{"formula": "HfSi3O8", "sg": "Immm", "xc": "PET-OMAD-S (machine-learned potential)", "remark": "doubtful: the cell and its end members may not have kept one structure", "energy of mixing from SiO2 and HfO2 in the P42/mnm structure [meV/atom]": 154.6}